bare Ir(111), surface Ir atom (bonded to 9 Ir, and to O of the adsorbate; level with the adsorbate-free surface's top heavy atom) beside intact adsorbed SO2, coverage 0.98 per nm² / r2SCAN ΔSCF on r2SCAN+rVV10 geometries / E_B(Ir 4f7/2) (E_F = 0, calibrated to one experimental line): 60.65 eV / binding energy offset of the iridium 4f7/2 photoemission peak from the substrate's own peak: -0.16 eV / Ir 4f7/2 BE shift from the substrate line (initial-state part only): -0.20 eV / relaxation contribution to the Ir 4f7/2 chemical shift with respect to the substrate peak: 0.04 eV